InGaZnO4 [No. 10], O-site F, Ga and Zn ordered in rows, charge +1, on the O site with 1 Zn at 1.98 Å and 3 In at 2.15 to 2.17 Å, atom: Zn with 4 O at 1.94 to 2.15 Å and 1 F at 2.15 Å, 2.2 Å from the defect / PBEsol ΔSCF on r²SCAN geometries (remark: such values missed their lab check, which had only other elements) / core-level Zn 2p binding-energy shift (relative to the perfect crystal) 0.54 eV
amorphous Si3N4 film surface with NH2 and NH site densities of 4.3 and 4.3 nm⁻², respectively, reaction [C5H7O2]* + Hf(OiPr)4 → OiPr* + [C5H7O2]Hf(OiPr)3 (Hf(OiPr)4 = tetraisopropoxohafnium) at a full inhibitor layer of acetylacetone (enol) (bound by Hacac + NH2* → C5H7O2* + NH3; 3.4 per nm²), 1.16 nm² surface unit cell / optB88-vdW//r²SCAN+rVV10 (remark: not checked against measurements; from a constrained structure, not a true saddle; its edge-sharing tetrahedra may be unusually reactive; one patch of a glass that a learned potential made; the slab has a lower form) / transition-state energy (relative to the separated reactants) 4.04 eV
clean Ru(0001), reaction Ru(EtCp)(NC4H4) → Ru(EtCp)* + NC4H4* (Ru(EtCp)(NC4H4) = (ethylcyclopentadienyl)(pyrrolyl)ruthenium) at a full inhibitor layer of acetic acid (bound by AcOH → C2H3O2* + ½ H2; 7.6 per nm²), less one molecule per cell,, 1.57 nm² periodic slab, gas held at 10 Pa / transition-state theory on rev-vdW-DF2//r²SCAN+rVV10 (remark: not checked against measurements; a surface atom is drawn up, over an unknown barrier; an inhibitor lifts off the surface, over an unknown barrier; from a constrained structure, not a true saddle; includes a rearrangement of the surface; the inhibitors move aside, over an unknown barrier; with estimated vibrations) / log10 of the rate constant of the reaction from the adsorbed state in s⁻¹ (250 °C) -56.1
clean TiN(100) surface with an adsorbed In_4 cluster, lowest-energy 2D structure, lying flat / r²SCAN+rVV10 / shortest In-In distance within the cluster 3.10 Å / shortest distance to a surface N atom 2.38 Å / net Bader charge on the cluster 0.02 e / net Hirshfeld spin moment on the cluster 0.0 μB / adhesion energy against the free cluster frozen in this shape (positive if bound) 5.23 eV
adsorbed RuO2 on Al-terminated RuAl(100) / rev-vdW-DF2 / zero-point energy change on adsorption 0.05 eV / net Bader charge on the adsorbate -2.49 e / work function change on adsorption (one adsorbate per 1.07 nm²) 0.96 eV / highest harmonic wavenumber of the adsorbate 625 cm-1
bare W(110), WCl5 adsorbed on a full inhibitor layer of aniline (bound by aniline → C6H6N* + ½ H2; 2.0 per nm²), less one molecule per cell,, 1.48 nm² cell / r²SCAN+rVV10 (remark: not checked against measurements) / molecular adsorption energy (negative if bound) -6.57 eV
second intermediate in the aqueous cleavage of the Si-Si bond of Si(GeH3)2(OH)-SiH3 (a cluster model of SiGe) by F⁻, 3 further explicit waters, etchant at 1 mol/L, associative path; at this point: with the bond broken and a new group on the center / B3LYP-D4/C-PCM / Si-Si distance (bond to the leaving group) 4.122 Å / Si-F distance (new bond) 1.646 Å / angle between the new bond and the bond to the leaving group 100 degrees
the aqueous cleavage of the Ti-N bond of Ti(OH)3-NH2 (a cluster model of the oxidised surface of a nitride of Ti) by H2O2 (keeping its O-O bond), 3 further explicit waters, etchant at 1 mol/L, a path on which the metal first binds the new group / r²SCAN-D4/SMD//B3LYP-D4 (remark: this method missed its lab check; includes the metal's uptake of water; the metal may hold too few waters) / Gibbs energy of the third intermediate relative to the separated reactants (with the bond whole and a new group other than water on the metal, 25 °C) -74.7 kJ/mol / Gibbs energy of the fourth transition state relative to the separated reactants (Ti-N breaks, 25 °C) -24.1 kJ/mol / Gibbs energy of the product complex relative to the separated reactants (25 °C) -70.6 kJ/mol
amorphous Al2O3 with 7.2 OH per nm², reaction O-H* + BuCCH → O-(BuCCH·H)* (BuCCH = 1-hexyne), 1.11 nm² cell, gas at 10 Pa / transition-state theory on r²SCAN+rVV10 (remark: this method missed its lab check on sticking probabilities; includes a surface proton's move; one patch of a glass that a learned potential made; other bonds change too; the slab has a lower form) / Arrhenius activation energy of the reaction from the adsorbed state (250 °C) 1.31 eV / log10 of the prefactor of the reaction from the adsorbed state in s⁻¹ (250 °C) 10.9 / log10 of the rate constant of the reaction from the adsorbed state in s⁻¹ (250 °C) -1.8 / log10 of the reverse rate constant in s⁻¹ (250 °C) 0.8 / log10 of the forward rate per site in s⁻¹, ignoring the reverse reaction (250 °C) -7.3
dissociation of adsorbed CH2OH into CHOH* and H* on Si-terminated NbSi2(10-12) / harmonic transition-state theory on optB88-vdW//rev-vdW-DF2 (remark: the same calculation in rev-vdW-DF2 missed its lab check on barriers) / log10 of the forward rate constant in s⁻¹ (200 °C) 2.2 / log10 of the forward rate constant in s⁻¹ (300 °C) 4.2 / log10 of the forward rate constant in s⁻¹ (400 °C) 5.6
gas-phase dissociative ionization e⁻ + GaH(NMe2) → Ga(NMe2) + H⁺ + 2 e⁻ / ωB97M-V//ωB97X-D3(BJ) (remark: not checked against measurements) / thermochemical threshold energy at 0 K 14.72 eV
gas-phase dissociation SeH(SiMe3) → Se(SiMe3) + H / CCSD(T)//ωB97X-D3(BJ) (remark: not checked against measurements) / bond dissociation energy at 0 K 3.29 eV
silicon (100) surface in the 2×1 reconstruction with one chlorine atom bonded to each dimer atom, surface Si atom (bonded to 3 Si, and to C of the adsorbate; 1.8 Å below the adsorbate-free surface's top heavy atom) beside reacted 3-hexyne (turned into C6H10Cl (with Cl from the slab, on Si)), coverage = 0.85/nm2 / r²SCAN ΔSCF on r²SCAN+rVV10 geometries (remark: other products may be lower) / core-level Si 2p3/2 binding energy (from the vacuum level of the adsorbate-free surface, calibrated to one measured line) 105.21 eV / core-level Si 2p3/2 binding-energy shift (relative to the substrate's own line) 0.29 eV / initial-state part of the Si 2p3/2 shift (relative to the substrate's own line) 0.11 eV / final-state (screening) part of the Si 2p3/2 shift (relative to the substrate's own line) 0.18 eV
reaction SiOCH(CH2N(CH3)2)(CH3)* → dmap* + Si* on Ni-terminated δ-Ni2Si(100) (axes b < a < c), dmap: 1-dimethylamino-2-propoxide / optB88-vdW//rev-vdW-DF2 (remark: the same calculation in rev-vdW-DF2 missed its lab check; the saddle has no imaginary mode on a rigid slab) / activation barrier from the adsorbed reactant 0.97 eV
polar orthorhombic (Pca21) ZrO2 with Sc on 3.12% of the cation sites and Ta on 3.12% of the cation sites, stress-free, one quasi-random Zr30ScTaO64 cell, single domain, axis 1 the long one and 3 along the polarization as counted from fluorite / r2SCAN (remark: not checked against measurements) / piezoelectric constant e33 -1.49 C/m² / piezoelectric constant e31 -2.07 C/m² / piezoelectric constant e32 -1.91 C/m² / piezoelectric constant e15 -0.33 C/m² / piezoelectric constant e24 0.73 C/m²
ScF3(100) at its fivefold site, reaction Sc* + 3 F* + H(Me2amd)(g) → Sc vacancy + ScF2(Me2amd)(g) + HF(g) (Me2amd = N,N'-dimethylacetamidinate) at a top Sc atom (originally bonded to 5 F), 1.62 nm² cell / r²SCAN+rVV10 (remark: this method missed its lab check on which materials etch; the vacancy's form may be peculiar to r2SCAN+rVV10) / overall reaction energy per atom removed 5.31 eV
dissociative electron attachment to gas-phase SnCl2(NH2)2 yielding SnCl(NH2)2⁻ + Cl / ωB97M-V//ωB97X-D3(BJ) (remark: not checked against measurements) / thermochemical threshold energy at 0 K 1.02 eV
a-SiO2 with 4.1 OH/nm², reaction O-H* + SiH3(NSi2H6) → O-SiH2(NSi2H6)* + H2 (first ligand exchange), surface cell area 1.45 nm² / rev-vdW-DF2//r²SCAN+rVV10 (remark: not checked against measurements; one patch of a glass that a learned potential made) / adsorption energy before reaction (negative if bound) -0.66 eV / reaction energy (from the separated reactants to the separated products) -1.29 eV / reaction energy (from the separated reactants to the separated products, at the best site found) -1.51 eV / reaction energy (from the separated reactants to the adsorbed products, before desorption) -1.35 eV / desorption energy of the gaseous product 0.06 eV
monoclinic HfO2 [P21/c], W on Hf's site next to interstitial O, charge 0 / r2SCAN / Bader charge of Hf (one atom 2.6 Å from the defect's centre) 2.66 e / Bader charge of Hf (one atom 2.7 Å from the defect's centre) 2.67 e / Bader charge of O (one atom 3.0 Å from the defect's centre) -1.30 e / Bader charge of O (one atom 3.1 Å from the defect's centre) -1.36 e / Bader charge of O (mean over 2 atoms 3.2 Å from the defect's centre) -1.33 e / Bader charge of O (one atom 3.3 Å from the defect's centre) -1.35 e
In2O3 in the amorphous state, O atom (bonded to 3 In; 3.21 Å from the defect) at an O vacancy (charge +2; the missing O was bonded to 4 In; nearest metals In at 2.2 Å, In at 2.5 Å, In at 2.9 Å, In at 3.0 Å and In at 3.6 Å) / r2SCAN (remark: not checked against measurements; a learned potential made the glass; without the cell's charged background, about 0.2 eV higher per unit of positive charge; with the core hole its sign may differ) / initial-state O 1s binding-energy shift (relative to its element's mean in the defect-free film) 0.40 eV / initial-state O 1s binding-energy shift (relative to the same atom without the defect) 0.27 eV
gaseous Pd(OH)2⁺, cation of: dihydroxopalladium / ωB97M-V//ωB97X-D3(BJ) / ground-state spin multiplicity 4
gas-phase reaction AsH2I → AsH2 + I / PBE0-D3(BJ) / bond dissociation enthalpy at 298 K 204.9 kJ/mol / reaction entropy at 298 K and 1 bar 118 J/(mol K)
monoclinic HfO2(010) between TiN(001) electrodes with 3.7 more O per nm², added Ti atom (bonded to 6 O at 1.77 to 2.65 Å; 3.2 Å into the monoclinic HfO2(010) from the electrode's outer plane) at Ti on Hf's site (3.2 Å into the monoclinic HfO2(010) from the electrode's outer plane) in a stack / LAK ΔSCF on r²SCAN geometries (remark: atoms' shifts narrowly missed their lab check; one small model of the interface; a final state screened by an electron from the metal, up to 1 eV under the poorly screened one) / core-level Ti 2p3/2 binding energy (from the Fermi level, calibrated to one measured line) 456.72 eV / core-level Ti 2p binding-energy shift (relative to the mean line inside the electrode without the defect) 1.89 eV
half-monolayer (2×1)-O structure on Mo(110), with O in threefold-coordinated hollows, after adsorbing Cl at an areal density of 7.2 × 10¹⁴ cm⁻², surface unit cell of 1.12 nm² / RPBE//r²SCAN+rVV10 (remark: a rebuilt layer, which a real surface needn't reach; r2SCAN+rVV10 missed its lab check on level shifts) / work function 4.92 eV / change in work function from the unmodified surface 0.02 eV